DFT results

crystal & space group & functional & remark & result \\
\hline
Ba2SrMg & P4mm & MACE-MPA-0 (machine-learned potential) & - & elastic constant C44 10.57 GPa; Poisson's ratio (Hill average) 0.231; longitudinal speed of sound in a polycrystal 2.773 km/s; transverse speed of sound in a polycrystal 1.640 km/s; elastic Debye temperature 147.1 K \\
MoPtPdNi & No. 99 & PET-OMat-S (machine-learned potential) & - & elastic constant C44 108.3 GPa; Poisson's ratio (Hill average) 0.324; longitudinal speed of sound in a polycrystal 4.914 km/s; transverse speed of sound in a polycrystal 2.510 km/s; elastic Debye temperature 345.3 K \\
HfTaFe$_4$ & No. 216 & HSE06 & - & elastic constant C44 89.24 GPa; largest spin moment on one atom 3.021 μB; Poisson's ratio (Hill average) 0.252 \\
YRh$_2$Zn$_2$ & No. 127 & MACE-MPA-0 (machine-learned potential) & - & elastic constant C44 50.63 GPa; Poisson's ratio (Hill average) 0.351; longitudinal speed of sound in a polycrystal 4.610 km/s; transverse speed of sound in a polycrystal 2.209 km/s; elastic Debye temperature 291.4 K \\
Y$_2$GeCl$_2$ & No. 164 & rVV10 & - & elastic constant C44 15.12 GPa; Poisson's ratio (Hill average) 0.258 \\
CaMgPt$_2$Al & No. 119 & PET-OMat-S (machine-learned potential) & - & elastic constant C44 27.71 GPa; Poisson's ratio (Hill average) 0.356; longitudinal speed of sound in a polycrystal 3.928 km/s; transverse speed of sound in a polycrystal 1.860 km/s; elastic Debye temperature 229.9 K \\
Mo$_2$Pd$_3$ & No. 139 & MEAM (force field) & doubtful: it relaxed to a cell whose proportions differ from the given one's by over 8% & elastic constant C44 114.4 GPa; Poisson's ratio (Hill average) 0.377; longitudinal speed of sound in a polycrystal 5.277 km/s; transverse speed of sound in a polycrystal 2.344 km/s; elastic Debye temperature 319.5 K \\
CoPd3Ni4 & I4/mmm & EAM (force field) & - & elastic constant C44 80.31 GPa; Poisson's ratio (Hill average) 0.348; longitudinal speed of sound in a polycrystal 4.715 km/s; transverse speed of sound in a polycrystal 2.275 km/s; elastic Debye temperature 326.8 K \\
CaCuAs & No. 109 & MACE-MPA-0 (machine-learned potential) & - & elastic constant C44 30.70 GPa; Poisson's ratio (Hill average) 0.278; longitudinal speed of sound in a polycrystal 4.758 km/s; transverse speed of sound in a polycrystal 2.638 km/s; elastic Debye temperature 319.3 K \\
Sn$_4$SbP$_2$ & No. 166 & SevenNet-0 (machine-learned potential) & - & elastic constant C44 30.50 GPa; Poisson's ratio (Hill average) 0.293; longitudinal speed of sound in a polycrystal 3.172 km/s; transverse speed of sound in a polycrystal 1.716 km/s; elastic Debye temperature 193.8 K \\
L10 AuCu & - & EAM (force field) & - & elastic constant C44 60.36 GPa; Poisson's ratio (Hill average) 0.376; longitudinal speed of sound in a polycrystal 3.348 km/s; transverse speed of sound in a polycrystal 1.495 km/s; elastic Debye temperature 206.3 K \\
SrMgZnGe$_2$ & No. 119 & PET-MAD-S 1.6 (machine-learned potential) & - & elastic constant C44 37.38 GPa; Poisson's ratio (Hill average) 0.222; longitudinal speed of sound in a polycrystal 4.523 km/s; transverse speed of sound in a polycrystal 2.703 km/s; elastic Debye temperature 319.4 K \\
Ag$_2$Cu$_2$In & No. 166 & PET-OMat-S (machine-learned potential) & - & elastic constant C44 21.41 GPa; Poisson's ratio (Hill average) 0.376; longitudinal speed of sound in a polycrystal 3.510 km/s; transverse speed of sound in a polycrystal 1.565 km/s; elastic Debye temperature 204.8 K \\
ScHfTaO$_6$ & No. 102 & MACE-MPA-0 (machine-learned potential) & - & elastic constant C44 95.97 GPa; Poisson's ratio (Hill average) 0.292; longitudinal speed of sound in a polycrystal 6.658 km/s; transverse speed of sound in a polycrystal 3.608 km/s; elastic Debye temperature 518.2 K \\
HfTiGe & No. 139 & MACE-MPA-0 (machine-learned potential) & - & elastic constant C44 83.90 GPa; Poisson's ratio (Hill average) 0.286 \\
SrPtZn & No. 194 & PET-OMat-S (machine-learned potential) & - & elastic constant C44 23.78 GPa; Poisson's ratio (Hill average) 0.344; longitudinal speed of sound in a polycrystal 3.287 km/s; transverse speed of sound in a polycrystal 1.602 km/s; elastic Debye temperature 185.1 K \\